PBE0-D3(BJ)//ωB97X-D3(BJ) predicts that the entrance-channel complex of the gas-phase MoF₅ + HCl → MoClF₄ + HF protolysis (spin multiplicity 2) (remark: not checked against measurements) has an enthalpy at 298 K with respect to the infinitely separated reactants of -22.4 kJ mol⁻¹.
PW6B95-D3(BJ)//ωB97X-D3(BJ) gives the reactant complex of the gas-phase reaction SiCl3(CH2CH2CH3) + Si(OH)(OSiH3)3 → SiCl2(OH)(CH2CH2CH3) + SiCl(OSiH3)3 (singlet; second reactant: a molecular model of a lone silanol; surface modeled: silica) (remark: not checked against measurements) an enthalpy at 298 K with respect to the infinitely separated reactants of -30.1 kJ mol⁻¹.
PBE0-D3(BJ)//ωB97X-D3(BJ) (ωB97X-V for some structures) predicts that the product complex for the gas-phase ligand-exchange reaction MoOF₄ + Al(CH₃)₂Cl → MoOClF₃ + Al(CH₃)₂F (singlet state) (remark: not checked against measurements) has an enthalpy at 298 K with respect to the infinitely separated reactants of -106.7 kJ mol⁻¹.
PW6B95-D3(BJ)//ωB97X-D3(BJ) predicts that an intermediate of the gas-phase ligand exchange Ni(tmeda)Cl2 + AlH3 → NiH(tmeda)Cl + AlH2Cl (triplet, with both the old and the new bonds; tmeda: tetramethylethylenediamine) (remark: not checked against measurements) has an enthalpy at 298 K with respect to the infinitely separated reactants of -143.0 kJ mol⁻¹.
r2SCAN-D4//ωB97X-D3(BJ) predicts that the reactant complex of the gas-phase oxidative addition RhCp + SiH2Cl2 → Rh(SiH2Cl)CpCl (multiplicity = 3) (remark: not checked against measurements) has an enthalpy at 298 K with respect to the infinitely separated reactants of -172.9 kJ mol⁻¹.
r2SCAN-D4//ωB97X-D3(BJ) gives the product complex of the gas-phase reaction Hf(N(CH3)2)4 + Si(NH2)4 → Hf(NHSi(NH2)3)(N(CH3)2)3 + HN(CH3)2 (singlet; second reactant: a molecular model of an amino group; surface modeled: silicon nitride) (remark: not checked against measurements) an enthalpy at 298 K with respect to the infinitely separated reactants of -96.3 kJ mol⁻¹.
PBE0-D3(BJ)//ωB97X-D3(BJ) predicts that the product complex of the gas-phase protolysis Ta((CH3)3CN)(N(CH3)2)3 + HCl → Ta((CH3)3CN)(N(CH3)2)2Cl + HN(CH3)2 (singlet state) (remark: not checked against measurements) has an enthalpy at 298 K with respect to the infinitely separated reactants of -153.9 kJ mol⁻¹.
PBE0-D3(BJ)//ωB97X-D3(BJ) predicts that the entrance-channel complex of the gas-phase WOCl₄ + H₂O₂ → WO(OOH)Cl₃ + HCl protolysis (singlet state) (remark: not checked against measurements) has an enthalpy at 298 K with respect to the infinitely separated reactants of -53.4 kJ mol⁻¹.